DFT results

Cu3Au5 in I4/mmm, -0.8% uniaxial strain along [110]; EAM (force field); strain energy per atom 0.189 meV per atom; σ (uniaxial, tension positive) -0.520 GPa
Mg4SeTe3 in P-4m2, +0.75% biaxial strain in the (100) plane; TPSS; strain energy per atom 0.665 meV per atom; ⟨σ∥⟩ (tension positive) 0.451 GPa
GaAl2PAs2 in P3m1, -1.2% biaxial strain in the (0001) plane; GFN1-xTB (tight binding); strain energy per atom 2.823 meV per atom; ⟨σ∥⟩ (tension positive) -1.746 GPa
Sn2Ge5Si in P3m1, +2.25% shear strain between [11-20] and [1-100]; SevenNet-l3i5 (machine-learned potential); strain energy per atom 0.909 meV per atom; stress in shear 0.497 GPa